With HSE06, we obtain for CaSn2Se3 (Immm) an electronic permittivity of 15.0, a refractive index of 3.87, a birefringence of 1.017, a reflectance below the gap of 0.348 and an electronic polarisability of 31.6 Å³ per formula unit.